Crystal; Case; Theory; Remark; Fermi level above the conduction band edge [eV]
anatase TiO2 (I41/amd) with H on 1.56% of the O sites (9.1×10²⁰ cm⁻³); periodic array of neutral dopants, at the undoped r2SCAN lattice, no spin-orbit coupling; LAK on r2SCAN geometries; not checked against measurements; 0.293